DFT results

HSE06 + transition-state theory with a kT/h prefactor gives a Si dangling bond (backed by three Si, a model of the Pb1 centre) near the interface of SiO2/Si(001) interface (0.6 Å into the Si from interface 2, total charge 0, reaction: Si-H + H2O → Si-OH + H2) (remark: one path at one site in one model; not checked against measurements) a common logarithm of the forward rate coefficient in s⁻¹, with zero-point correction, at 125 °C of -3.6 and a common logarithm of the forward rate coefficient in s⁻¹, with zero-point correction, at 400 °C of 3.4.
HSE06 + transition-state theory with a kT/h prefactor gives an N DB with three Ga back bonds near the Si3N4/GaN interfaces on the polar faces (0.9 Å into the GaN from interface 2, the N face, (000-1), of GaN against Si3N4, total charge 0, reaction: N-H → bare N + H on a nearby anion) (remark: one path at one site in one model; not checked against measurements) a common logarithm of the forward rate coefficient in s⁻¹, with zero-point correction, at 125 °C of 8.6, a common logarithm of the forward rate coefficient in s⁻¹, with zero-point correction, at 400 °C of 10.6, a base-10 logarithm of the reverse rate constant (s⁻¹) including zero-point energy at 125 °C of 10.3 and a base-10 logarithm of the reverse rate constant (s⁻¹) including zero-point energy at 400 °C of 11.6.
HSE06 + transition-state theory with a kT/h prefactor predicts that a Ge dangling bond (backed by two Si and one Ge) near the interface of SiO2 on relaxed Si0.5Ge0.5(001) (0.5 Å into the Si0.5Ge0.5 from interface 2, total charge 0, reaction: Ge• + H2 → Ge-H + H) (remark: one path at one site in one model; the released atom ends up bonded, not free; the reactants have a lower arrangement; this method missed its lab check) has a common logarithm of the forward rate coefficient in s⁻¹, with zero-point correction, at 125 °C of 9.9 and a common logarithm of the forward rate coefficient in s⁻¹, with zero-point correction, at 400 °C of 11.4.
HSE06 + transition-state theory with a kT/h prefactor predicts that a Si dangling bond (backed by two Si and one O) near the interface of HfO2/SiO2 on Si(001) (0.6 Å into the Si from interface 1, the upper (001) face of Si against SiO2, total charge 0, reaction: Si• + H2S → Si-SH + H) (remark: one path at one site in one model; the released atom ends up bonded, not free; more than one step, with one saddle converged; not checked against measurements) has a common logarithm of the forward rate coefficient in s⁻¹, with zero-point correction, at 125 °C of 9.0, a common logarithm of the forward rate coefficient in s⁻¹, with zero-point correction, at 400 °C of 10.8, a base-10 logarithm of the reverse rate constant (s⁻¹) including zero-point energy at 125 °C of -3.8 and a base-10 logarithm of the reverse rate constant (s⁻¹) including zero-point energy at 400 °C of 3.3.
HISS + transition-state theory with a kT/h prefactor gives a regular C-C bond near the SiO2/4H-SiC interface (polar faces, model 4) (1.1 Å into the 4H-SiC from interface 1, the Si face, (0001), of 4H-SiC against SiO2, total charge 0, reaction: C-C + NH3 → C-NH2 + H-C) (remark: one path at one site in one model; not checked against measurements) a common logarithm of the forward rate coefficient in s⁻¹, with zero-point correction, at 125 °C of -30.2, a common logarithm of the forward rate coefficient in s⁻¹, with zero-point correction, at 400 °C of -12.4, a base-10 logarithm of the reverse rate constant (s⁻¹) including zero-point energy at 125 °C of -16.7 and a base-10 logarithm of the reverse rate constant (s⁻¹) including zero-point energy at 400 °C of -4.3.
HISS + transition-state theory with a kT/h prefactor predicts that an O vacancy near the interface of amorphous SiO2 on amorphous InGaZnO4 (0.7 Å into the amorphous InGaZnO4 from interface 2, total charge +2, reaction: H in the O vacancy + H on a nearby anion → the vacancy + H2) (remark: one path at one site in one model; may include a change elsewhere in the stack; not checked against measurements) has a common logarithm of the forward rate coefficient in s⁻¹, with zero-point correction, at 125 °C of -7.5, a common logarithm of the forward rate coefficient in s⁻¹, with zero-point correction, at 400 °C of 1.1, a base-10 logarithm of the reverse rate constant (s⁻¹) including zero-point energy at 125 °C of 5.0 and a base-10 logarithm of the reverse rate constant (s⁻¹) including zero-point energy at 400 °C of 8.5.
r2SCAN+rVV10 + transition-state theory with a kT/h prefactor predicts that a Si dangling bond (backed by two Ge and one O) near the interface of HfO2/SiO2 on Si0.75Ge0.25(001) strained to Si (0.4 Å into the Si0.75Ge0.25 from interface 4, the lower (001) face of Si0.75Ge0.25 against SiO2, total charge 0, reaction: among the atoms of Si• + H2S, a step that breaks Hf-S and forms Si-S and Hf-H) (remark: one path at one site in one model; a more direct path may be much lower; not checked against measurements) has a common logarithm of the forward rate coefficient in s⁻¹, with zero-point correction, at 125 °C of 5.9, a common logarithm of the forward rate coefficient in s⁻¹, with zero-point correction, at 400 °C of 9.0, a base-10 logarithm of the reverse rate constant (s⁻¹) including zero-point energy at 125 °C of 10.1 and a base-10 logarithm of the reverse rate constant (s⁻¹) including zero-point energy at 400 °C of 11.5.
HISS + transition-state theory with a kT/h prefactor predicts that a Ge dangling bond (backed by three O) near the interface of GeO2 on Ge(001) (3.7 Å into the amorphous GeO2 from interface 2, total charge 0, reaction: Ge-H + H2O → Ge-OH + H2) (remark: one path at one site in one model; not checked against measurements) has a common logarithm of the forward rate coefficient in s⁻¹, with zero-point correction, at 125 °C of -16.1 and a common logarithm of the forward rate coefficient in s⁻¹, with zero-point correction, at 400 °C of -4.0.